First-principles data

We ran rev-vdW-DF2 on Ga4BN4As (R3m) (at 4 GPa) and found that its density of states within about 0.2 eV of the Fermi energy is 0.135 states/eV per atom. When Nb4Mo3Ru (Pmmm) is calculated with LDA (VWN), the density of states within about 0.2 eV of the Fermi energy is 0.598 states/eV per atom. We ran optPBE-vdW on CaZnSi (No. 194) (ε_biax = -1.5% in the (0001) plane) and found that its density of states within about 0.2 eV of the Fermi energy is 0.260 states/eV per atom, its E_strained − E_unstrained is 5.056 meV/atom and its mean biaxial stress (tension positive) is -2.327 GPa. When Au2CuSn4 (No. 166) (at the lattice parameters of Au2AgSn4) is calculated with r²SCAN, the density of states within about 0.2 eV of the Fermi energy is 0.406 states/eV per atom.